crystal	space group	theory	range-separation parameter μ [Å⁻¹]
cesium stannate	#12	a fit to the RPA's screening (on r2SCAN's bands)	1.26
body-centered tetragonal zinc(II) oxide	-	a fit to the RPA's screening (on r2SCAN's bands)	1.37
ordered In0.75GaAl0.25Se3S2	#1	a fit to the RPA's screening (on r2SCAN's bands)	1.19
Cu2MgZrO4	#10	a fit to the RPA's screening (on r2SCAN's bands)	1.35